{"compound": "NiSi (MnP-type), (111) twin boundary, Mn on Si site", "system": "most stable site, one solute atom per 1.14 nm²", "method": "r2SCAN", "shortest Mn-Ni distance from the solute [Å]": 2.42, "shortest Mn-Si distance from the solute [Å]": 2.64, "Mn solute charge from Bader analysis [e]": 0.79, "magnetic moment of the Mn solute (Hirshfeld) [μ_B]": 3.86, "volume of the Voronoi polyhedron around the Mn solute [Å^3]": 13.7}